Calculated properties

formula, space group, lab value, method, formation energy [eV/atom]
CaB2S4, R-3, -, HSE06, -0.96
nitratine (NaNO3), -, "formation enthalpy -467 kJ/mol, or -0.968 eV/atom (298 K)", r2SCAN, -1.00
NaSb(PO4)2, C2/m, -, r2SCAN, -2.12
HfMnAs, Pnma, -, r2SCAN, -0.76
BaZnGe, P63/mmc, -, r2SCAN+rVV10, -0.60
LiPd2Si, Fm-3m, -, r2SCAN, -0.68
Na4CaSb2, R-3m, -, r2SCAN+rVV10, -0.69
LiBi2SbO6, R3, -, HSE06, -1.38